formula & symmetry & case & theory & κph ∥ a [W/(m·K)] & κL along b [W/(m·K)] & lattice thermal conductivity κl in the c direction [W/(m·K)] \\
\hline
Be2TeS & I-42d & at 600 K & r2SCAN & 13 & 13 & 15 \\